Computed values

| Compound | Symmetry | Theory | Result |
|---|---|---|---|
| HfMoC2 | R3m | r2SCAN | theoretical band gap 0.0 eV |
| LaYIr | C2/m | r2SCAN | interband ε2 (3 eV) 14; interband ε2 (5 eV) 8.5 |
| Na2FeSn(PO4)3 | C2 | r²SCAN+U | sizes of spin moments (with spin-orbit coupling, Fe) 4.00 μB |
| RaSiN2 | Cmce | r²SCAN shifted to the HSE06 gap | onset of direct absorption at 1 per μm 4.42 eV; theoretical onset above band gap 0.61 eV; onset of direct absorption at 10 per μm 4.71 eV; direct absorption at 589 nm 0.00 per μm; efficiency of an ideal solar cell 0.5 μm thick by direct absorption 0.0 % |
| KTl3In2Cl6 | C2/m | r²SCAN+rVV10 | nearest neighbours (K–Cl) 3.08 Å; nearest neighbours (In–Cl) 3.14 Å; nearest neighbours (Tl–Cl) 3.14 Å |
| Cs6ZnFeO5 | Cm | r²SCAN+U+rVV10 | electron mass (along b) 0.43 m_e; electron mass (at 3° from [101]) 0.44 m_e; electron mass (at 2° from [10−1]) 0.58 m_e |
| Ti4NbTe8 | C2/m | r²SCAN+rVV10 | states at Fermi level with spin-orbit coupling 0.39 per eV per atom |
| BaSnBi | Cmcm | r²SCAN+rVV10 | mean Bader basin volume (Ba) 29.6 Å³; mean Bader basin volume (Sn) 34.5 Å³; mean Bader basin volume (Bi) 41.7 Å³ |
| Sr3ZnON2 | P4/mmm | r2SCAN | bulk over shear modulus 1.79; longitudinal sound speed 5.34 km/s; transverse sound speed 3.02 km/s; mean sound speed 3.36 km/s; Debye temperature 379 K; minimum lattice thermal conductivity 0.91 W/(m K) |
| La6Ag5In | Cmmm | r2SCAN | mean Bader basin volume (La) 25.2 Å³; mean Bader basin volume (Ag) 30.8 Å³; mean Bader basin volume (In) 34.1 Å³ |
| Sr6AgZn5 | Cmmm | r2SCAN | interband ε2 (0.5 eV) 63; interband ε2 (0.75 eV) 38; interband ε2 (1 eV) 19; interband ε2 (1.25 eV) 10; interband ε2 (1.5 eV) 6.7; interband ε2 (2 eV) 8.7 |
| Sr4MgZn | P4/mmm | r2SCAN | permittivity at 633 nm (ε1) -8.5; permittivity at 633 nm (ε2) 5.9 |
| ZnGa2Br8 | C2/m | r²SCAN+rVV10 | electron mass (at 4° from the normal to the bc plane) 0.44 m_e; electron mass (along b) 0.63 m_e; electron mass (at 4° from c) 1.2 m_e |
| NaWBr6 | C2/c | r²SCAN+U+rVV10 | distance to the next valence band of its spin 0.10 eV |
| Mg2SnBi | P4/mmm | r²SCAN+rVV10 | absorption of a small sphere in water (400 to 700 nm) 14 μm²/μm³; absorption of a small sphere in water (700 to 1350 nm) 2.8 μm²/μm³ |
| La5IrAg2 | Pbam | r2SCAN | colour CIELAB (L*) 80; colour CIELAB (a*) 0.00; colour CIELAB (b*) 18; colour CIELAB (C*) 18 |
| BaMg2F6 | P4/mmm | r2SCAN | mean Bader basin volume (Ba) 20.7 Å³; mean Bader basin volume (Mg) 4.7 Å³; mean Bader basin volume (F) 15.3 Å³ |
| Nb3Se3S | P63/m | r2SCAN | shear modulus 51.0 GPa; Young's modulus 128 GPa; Poisson ratio 0.25; density 6.21 g/cm³; hydrostatic bulk modulus 83.2 GPa; universal anisotropy index 0.30 |
| K3Nb8O21 | P63/mcm | r2SCAN | width of hyperbolic range 0.00 eV; mean interband ε2 from 800 to 2500 nm 0.78 |
| Ba3CaP2Cl2 | Cm | r²SCAN+rVV10 | nearest neighbours (Ca–P) 2.89 Å; nearest neighbours (Ba–P) 3.10 Å; nearest neighbours (Ba–Cl) 3.26 Å; nearest neighbours (Ca–Cl) 3.26 Å |
| Ca3Zn2Ge2 | C2/m | r2SCAN | mean Bader charge (Ca) 1.36 e; mean Bader charge (Zn) -0.54 e; mean Bader charge (Ge) -1.50 e |
| CaAu2O4 | I41/a | HSE06 | theoretical least direct gap 3.35 eV; theoretical band gap with spin-orbit coupling 3.18 eV; theoretical least direct gap with spin-orbit coupling 3.18 eV |
| AgSF | P-1 | r2SCAN | states at the Fermi level 0.14 per eV per atom |
| KAg2AsCl6 | R3 | r²SCAN+rVV10 | hole mass (in the ab plane) 3.1 m_e; hole mass (along c) 2.4 m_e |
| Hf6FeIn2 | P-62m | r2SCAN | sizes of spin moments (with spin-orbit coupling, Fe) 1.35 μB |
| YCo2B2 | I4/mmm | r2SCAN | electrons per atom (filled shells, Y 4d) 2.0; band centre from the Fermi level (filled shells, Y 4d) -3.23 eV; electrons per atom (filled shells, Co 3d) 7.8; band centre from the Fermi level (filled shells, Co 3d) -2.41 eV; electrons per atom (filled shells, B 2p) 2.6; band centre from the Fermi level (filled shells, B 2p) -3.54 eV |
| YCu | Cmcm | r2SCAN | mean Bader basin volume (Y) 17.8 Å³; mean Bader basin volume (Cu) 25.3 Å³ |
| BaRu2Ge2B | P4/mmm | r2SCAN | unscreened plasma energy of free electrons 3.46 eV; least unscreened plasma energy over polarisations 2.73 eV; lowest plasmon 13.43 eV; sunlight absorbed by an opaque piece 51 %; daylight through a 10 nm film 37 %; width of hyperbolic range 0.00 eV |
| CaCoHf2N4 | Cmcm | r2SCAN | distance to the next valence band of its spin 0.08 eV |
| HfTiCl6 | P-31c | HSE06 | theoretical band gap 2.0 eV |
| Ca6N3I2Cl | P-3m1 | r²SCAN shifted to the HSE06 gap | refractive index at long wavelengths 2.17; electronic permittivity 4.70; refractive index at 589 nm 2.27; birefringence at long wavelengths 0.040; birefringence at 589 nm 0.045; Abbe number 15 |
| RbKPbS2 | C2/m | HSE06 | theoretical band gap 1.6 eV |